* amorphous In-Ga-Zn oxide (In:Ga:Zn = 1:3:6), Zn atom (bonded to 4 O; to 5 O without the defect; 3.29 Å from the defect) at an O vacancy (charge +2; the missing O was bonded to 1 Ga and 3 Zn; nearest metals Ga at 2.1 Å, Zn at 2.4 Å, Zn at 2.4 Å, Zn at 2.6 Å and Zn at 2.9 Å): r²SCAN (remark: not checked against measurements; a learned potential made the glass; includes a lasting rearrangement of the glass; without the cell's charged background, about 0.2 eV higher per unit of positive charge; with the core hole its sign may differ) Zn 1s BE shift (initial state only) vs. mean Zn BE of the defect-free film 0.15 eV, initial-state Zn 1s core-level binding energy shift relative to the same atom in the defect-free structure 0.13 eV
* a-In–Ga–Zn–O with cation ratio In:Ga:Zn = 1:1:4, Zn atom (bonded to 4 O; 3.47 Å from the defect) at an O vacancy (charge 0; the missing O was bonded to 1 In, 1 Ga and 2 Zn; nearest metals Ga at 1.6 Å, Zn at 1.7 Å, In at 2.4 Å, Zn at 2.6 Å and Zn at 3.3 Å): r²SCAN (remark: not checked against measurements; a learned potential made the glass; with the core hole its sign may differ) Zn 1s BE shift (initial state only) vs. mean Zn BE of the defect-free film 0.29 eV, initial-state Zn 1s core-level binding energy shift relative to the same atom in the defect-free structure -0.07 eV
* amorphous InGaZnO4 generated with a cooling rate of 270 K/ps, Zn atom (bonded to 4 O; 2.93 Å from the defect) at an O vacancy holding one H (charge +1; as H on metal; the missing O was bonded to 1 In and 3 Zn; nearest metals Zn at 1.9 Å, Zn at 2.3 Å, In at 2.6 Å, Zn at 2.9 Å and Ga at 3.2 Å): r²SCAN (remark: not checked against measurements; a learned potential made the glass; includes a lasting rearrangement of the glass; without the cell's charged background, about 0.2 eV higher per unit of positive charge; with the core hole its sign may differ) Zn 1s BE shift (initial state only) vs. mean Zn BE of the defect-free film 0.34 eV, initial-state Zn 1s core-level binding energy shift relative to the same atom in the defect-free structure 0.00 eV
* a-GaZnO (Ga:Zn = 1:1), Zn atom (bonded to 4 O; 3.82 Å from the defect) at an O vacancy holding one H (charge -1; as H on metal; the missing O was bonded to 2 Ga and 2 Zn; nearest metals Ga at 1.3 Å, Zn at 1.8 Å, Zn at 2.1 Å, Zn at 3.2 Å and Zn at 3.4 Å): r²SCAN (remark: not checked against measurements; a learned potential made the glass; metals trap two of the electrons, and in HSE06 such forms are almost never as stable as charge +1; without the cell's charged background, about 0.2 eV higher per unit of positive charge; with the core hole its sign may differ) Zn 1s BE shift (initial state only) vs. mean Zn BE of the defect-free film -0.05 eV, initial-state Zn 1s core-level binding energy shift relative to the same atom in the defect-free structure 0.07 eV
* a-InZnO (In:Zn = 1:2), Zn atom (bonded to 4 O; 2.65 Å from the defect) at interstitial H (charge +1; as a hydroxyl; nearest metals Zn at 2.4 Å, Zn at 2.6 Å, Zn at 2.6 Å, Zn at 2.6 Å and Zn at 2.7 Å): r²SCAN (remark: not checked against measurements; a learned potential made the glass; the structure isn't a minimum in HSE06; without the cell's charged background, about 0.2 eV higher per unit of positive charge; with the core hole its sign may differ) Zn 1s BE shift (initial state only) vs. mean Zn BE of the defect-free film -0.23 eV, initial-state Zn 1s core-level binding energy shift relative to the same atom in the defect-free structure 0.04 eV
* a-GaZnO (Ga:Zn = 2:1), Zn atom (bonded to 4 O; 2.40 Å from the defect) at interstitial H (charge -1; as H on metal; nearest metals Zn at 1.6 Å, Zn at 1.7 Å, Zn at 2.4 Å, Zn at 2.8 Å and Ga at 3.5 Å): r²SCAN (remark: not checked against measurements; a learned potential made the glass; usually not the lowest form at this charge; includes a lasting rearrangement of the glass; without the cell's charged background, about 0.2 eV higher per unit of positive charge; with the core hole its sign may differ) Zn 1s BE shift (initial state only) vs. mean Zn BE of the defect-free film -0.24 eV, initial-state Zn 1s core-level binding energy shift relative to the same atom in the defect-free structure 0.01 eV
* amorphous In-Ga-Zn oxide (In:Ga:Zn = 4:2:3), Zn atom (bonded to 4 O; 2.60 Å from the defect) at interstitial H (charge -1; as a hydroxyl; nearest metals Zn at 2.3 Å, Ga at 2.3 Å, Zn at 2.6 Å, Zn at 2.7 Å and In at 2.7 Å): r²SCAN (remark: not checked against measurements; a learned potential made the glass; metals trap two of the electrons, and in HSE06 such forms are almost never as stable as charge +1; without the cell's charged background, about 0.2 eV higher per unit of positive charge; with the core hole its sign may differ) Zn 1s BE shift (initial state only) vs. mean Zn BE of the defect-free film 0.42 eV, initial-state Zn 1s core-level binding energy shift relative to the same atom in the defect-free structure 0.40 eV
* amorphous In-Ga-Zn oxide (In:Ga:Zn = 1:3:2), Zn atom (bonded to 5 O; 3.94 Å from the defect) at an O vacancy holding two H (charge +2; as one H on metal and a hydroxyl; the missing O was bonded to 2 In, 1 Ga and 1 Zn; nearest metals Ga at 1.7 Å, In at 2.2 Å, Zn at 2.6 Å, In at 2.7 Å and Ga at 3.7 Å): r²SCAN (remark: not checked against measurements; a learned potential made the glass; without the cell's charged background, about 0.2 eV higher per unit of positive charge; with the core hole its sign may differ) Zn 1s BE shift (initial state only) vs. mean Zn BE of the defect-free film -0.72 eV, initial-state Zn 1s core-level binding energy shift relative to the same atom in the defect-free structure -0.04 eV
* a-InZnO (In:Zn = 1:3), Zn atom (bonded to 4 O; 2.53 Å from the defect) at interstitial H (charge +1; as a hydroxyl; nearest metals Zn at 2.5 Å, Zn at 2.5 Å, Zn at 2.6 Å, Zn at 2.6 Å and Zn at 2.6 Å): r²SCAN (remark: not checked against measurements; a learned potential made the glass; includes a lasting rearrangement of the glass; without the cell's charged background, about 0.2 eV higher per unit of positive charge; with the core hole its sign may differ) Zn 1s BE shift (initial state only) vs. mean Zn BE of the defect-free film 0.14 eV, initial-state Zn 1s core-level binding energy shift relative to the same atom in the defect-free structure 0.17 eV
* amorphous In-Ga-Zn oxide (In:Ga:Zn = 2:1:3), Zn atom (bonded to 5 O; to 4 O without the defect; 2.99 Å from the defect) at an O vacancy holding one H (charge -1; as H on metal; the missing O was bonded to 2 In, 1 Ga and 1 Zn; nearest metals In at 2.1 Å, Zn at 2.1 Å, Ga at 2.1 Å, In at 2.2 Å and Zn at 3.3 Å): r²SCAN (remark: not checked against measurements; a learned potential made the glass; metals trap two of the electrons, and in HSE06 such forms are almost never as stable as charge +1; includes a lasting rearrangement of the glass; without the cell's charged background, about 0.2 eV higher per unit of positive charge; with the core hole its sign may differ) Zn 1s BE shift (initial state only) vs. mean Zn BE of the defect-free film 0.14 eV, initial-state Zn 1s core-level binding energy shift relative to the same atom in the defect-free structure -0.09 eV
* a-In–Ga–Zn–O with cation ratio In:Ga:Zn = 2:1:2, Zn atom (bonded to 4 O; 2.59 Å from the defect) at interstitial H (charge -1; as a hydroxyl; nearest metals Zn at 2.6 Å, In at 2.7 Å, In at 2.7 Å, In at 2.8 Å and Zn at 3.0 Å): r²SCAN (remark: not checked against measurements; a learned potential made the glass; metals trap two of the electrons, and in HSE06 such forms are almost never as stable as charge +1; includes a lasting rearrangement of the glass; without the cell's charged background, about 0.2 eV higher per unit of positive charge; with the core hole its sign may differ) Zn 1s BE shift (initial state only) vs. mean Zn BE of the defect-free film -0.54 eV, initial-state Zn 1s core-level binding energy shift relative to the same atom in the defect-free structure 0.02 eV
* amorphous Ga-Zn oxide (Ga:Zn = 1:2), Zn atom (with a share of the trapped electrons; neighbours O at 1.94, 1.98 and 2.00 Å; nearest metal Zn at 2.50 Å; 1.76 Å from the defect) at an O vacancy holding one H (charge -1; as H on metal; the missing O was bonded to 4 Zn; nearest metals Zn at 1.6 Å, Zn at 1.8 Å, Zn at 1.9 Å, Zn at 2.1 Å and Zn at 2.9 Å): r²SCAN (remark: not checked against measurements; a learned potential made the glass; it may ionize in a larger cell; metals trap two of the electrons, and in HSE06 such forms are almost never as stable as charge +1; without the cell's charged background, about 0.2 eV higher per unit of positive charge; with the core hole its sign may differ) Zn 1s BE shift (initial state only) vs. mean Zn BE of the defect-free film 0.32 eV, initial-state Zn 1s core-level binding energy shift relative to the same atom in the defect-free structure 0.78 eV
* a-In–Ga–Zn–O with cation ratio In:Ga:Zn = 3:1:2, Zn atom (bonded to 5 O; 2.47 Å from the defect) at an O vacancy holding two H (charge 0; as two H on metals; the missing O was bonded to 2 In and 1 Ga; nearest metals In at 1.8 Å, Ga at 2.1 Å, In at 2.4 Å, Ga at 3.1 Å and Zn at 3.4 Å): r²SCAN (remark: not checked against measurements; a learned potential made the glass; includes a lasting rearrangement of the glass; with the core hole its sign may differ) Zn 1s BE shift (initial state only) vs. mean Zn BE of the defect-free film 0.17 eV, initial-state Zn 1s core-level binding energy shift relative to the same atom in the defect-free structure 0.14 eV
* a-In–Ga–Zn–O with cation ratio In:Ga:Zn = 1:2:1, Zn atom (bonded to 5 O; 3.62 Å from the defect) at an O vacancy holding one H (charge -1; as H on metal; the missing O was bonded to 1 In, 2 Ga and 1 Zn; nearest metals Ga at 1.8 Å, In at 2.0 Å, In at 2.2 Å, Zn at 2.5 Å and In at 3.2 Å): r²SCAN (remark: not checked against measurements; a learned potential made the glass; the structure isn't a minimum in HSE06; metals trap two of the electrons, and in HSE06 such forms are almost never as stable as charge +1; without the cell's charged background, about 0.2 eV higher per unit of positive charge; with the core hole its sign may differ) Zn 1s BE shift (initial state only) vs. mean Zn BE of the defect-free film -0.71 eV, initial-state Zn 1s core-level binding energy shift relative to the same atom in the defect-free structure -0.36 eV
* a-InZnO (In:Zn = 1:1), Zn atom (bonded to 3 O; to 4 O without the defect; 1.70 Å from the defect) at an O vacancy (charge 0; the missing O was bonded to 1 In and 3 Zn; nearest metals In at 1.5 Å, Zn at 1.7 Å, Zn at 2.4 Å, Zn at 2.4 Å and In at 3.4 Å): r²SCAN (remark: not checked against measurements; a learned potential made the glass; with the core hole its sign may differ) Zn 1s BE shift (initial state only) vs. mean Zn BE of the defect-free film 0.72 eV, initial-state Zn 1s core-level binding energy shift relative to the same atom in the defect-free structure 0.74 eV
* amorphous Ga-Zn oxide (Ga:Zn = 5:1), Zn atom (bonded to 5 O; 3.54 Å from the defect) at an O vacancy (charge +2; the missing O was bonded to 2 Ga and 2 Zn; nearest metals Ga at 2.2 Å, Ga at 2.4 Å, Zn at 2.5 Å, Zn at 2.7 Å and Ga at 3.0 Å): r²SCAN (remark: not checked against measurements; a learned potential made the glass; includes a lasting rearrangement of the glass; without the cell's charged background, about 0.2 eV higher per unit of positive charge; with the core hole its sign may differ) Zn 1s BE shift (initial state only) vs. mean Zn BE of the defect-free film 0.36 eV, initial-state Zn 1s core-level binding energy shift relative to the same atom in the defect-free structure 0.25 eV
* a-In–Ga–Zn–O with cation ratio In:Ga:Zn = 3:1:1, Zn atom (bonded to 4 O; 2.57 Å from the defect) at an O vacancy holding one H (charge +1; as H on metal; the missing O was bonded to 2 In, 1 Ga and 1 Zn; nearest metals Ga at 1.9 Å, In at 2.4 Å, In at 2.5 Å, Zn at 2.6 Å and In at 3.4 Å): r²SCAN (remark: not checked against measurements; a learned potential made the glass; without the cell's charged background, about 0.2 eV higher per unit of positive charge; with the core hole its sign may differ) Zn 1s BE shift (initial state only) vs. mean Zn BE of the defect-free film 0.11 eV, initial-state Zn 1s core-level binding energy shift relative to the same atom in the defect-free structure 0.06 eV
* a-InZnO (In:Zn = 1:5), Zn atom (bonded to 3 O and 1 H; to 3 O without the defect; 1.70 Å from the defect) at interstitial H (charge -1; as H on metal; nearest metals Zn at 1.6 Å, Zn at 1.7 Å, Zn at 2.7 Å, Zn at 2.8 Å and In at 2.8 Å): r²SCAN (remark: not checked against measurements; a learned potential made the glass; usually not the lowest form at this charge; without the cell's charged background, about 0.2 eV higher per unit of positive charge; with the core hole its sign may differ) Zn 1s BE shift (initial state only) vs. mean Zn BE of the defect-free film 0.57 eV, initial-state Zn 1s core-level binding energy shift relative to the same atom in the defect-free structure -0.46 eV
* a-In–Ga–Zn–O with cation ratio In:Ga:Zn = 5:1:6, Zn atom (neighbours O at 1.94, 1.97, 2.07 and 2.42 Å; H at 1.64 Å; nearest metal Zn at 2.93 Å; 1.64 Å from the defect) at an O vacancy holding one H (charge +1; as H on metal; the missing O was bonded to 1 In and 3 Zn; nearest metals Zn at 1.8 Å, In at 2.1 Å, Zn at 2.4 Å, Zn at 2.4 Å and In at 3.6 Å): r²SCAN (remark: not checked against measurements; a learned potential made the glass; without the cell's charged background, about 0.2 eV higher per unit of positive charge; with the core hole its sign may differ) Zn 1s BE shift (initial state only) vs. mean Zn BE of the defect-free film 0.36 eV, initial-state Zn 1s core-level binding energy shift relative to the same atom in the defect-free structure 0.70 eV
* a-In–Ga–Zn–O with cation ratio In:Ga:Zn = 2:1:1, Zn atom (bonded to 4 O; 3.79 Å from the defect) at an O vacancy (charge 0; the missing O was bonded to 1 Ga and 2 Zn; nearest metals Ga at 1.6 Å, Zn at 1.6 Å, Zn at 2.8 Å, Zn at 3.0 Å and Zn at 3.3 Å): r²SCAN (remark: not checked against measurements; a learned potential made the glass; with the core hole its sign may differ) Zn 1s BE shift (initial state only) vs. mean Zn BE of the defect-free film -0.09 eV, initial-state Zn 1s core-level binding energy shift relative to the same atom in the defect-free structure -0.25 eV
* amorphous In-Ga-Zn oxide (In:Ga:Zn = 4:1:1), Zn atom (bonded to 4 O; 2.18 Å from the defect) at interstitial H (charge +1; as a hydroxyl; nearest metals Zn at 2.2 Å, Zn at 2.3 Å, In at 2.7 Å, In at 2.7 Å and In at 2.8 Å): r²SCAN (remark: not checked against measurements; a learned potential made the glass; includes a lasting rearrangement of the glass; without the cell's charged background, about 0.2 eV higher per unit of positive charge; with the core hole its sign may differ) Zn 1s BE shift (initial state only) vs. mean Zn BE of the defect-free film -0.13 eV, initial-state Zn 1s core-level binding energy shift relative to the same atom in the defect-free structure 0.04 eV
* amorphous Ga-Zn oxide (Ga:Zn = 1:5), Zn atom (bonded to 5 O; 3.87 Å from the defect) at an O vacancy (charge +2; the missing O was bonded to 1 Ga and 2 Zn; nearest metals Zn at 2.3 Å, Zn at 2.6 Å, Zn at 2.7 Å, Zn at 2.7 Å and Ga at 3.1 Å): r²SCAN (remark: not checked against measurements; a learned potential made the glass; includes a lasting rearrangement of the glass; without the cell's charged background, about 0.2 eV higher per unit of positive charge; with the core hole its sign may differ) Zn 1s BE shift (initial state only) vs. mean Zn BE of the defect-free film -0.06 eV, initial-state Zn 1s core-level binding energy shift relative to the same atom in the defect-free structure 0.20 eV